Compound  Space group  Case  Theory  Workfunction [eV]
Ta5Mo2  I4/mmm  (101) surface, 9.6 Å film  r2SCAN meta-GGA  3.85